Simulation summary

When the gas-phase dissociation NMe2Pr⁺ → CH3NCH2CH2CH3⁺ (rearranged) + CH3 (parent molecule: N,N-dimethylpropylamine) is calculated with ωB97M-V//ωB97X-D3(BJ) (remark: not checked against measurements), the dissociation energy at 0 K is 0.80 eV.